First-principles data

C on O's site near the interface of amorphous SiO2 on amorphous InGaZnO4 (2.2 Å into the amorphous InGaZnO4 from interface 2) was studied in DFT (r2SCAN) (remark: one site in one model; a metastable level in HSE06; the glass itself may hold the carrier; includes a wider rearrangement of the stack; an unsure charge correction; the same calculation in HSE06 missed its lab check), where its +3/+2 trap level above the valence band edge of amorphous InGaZnO4 equals 0.23 eV.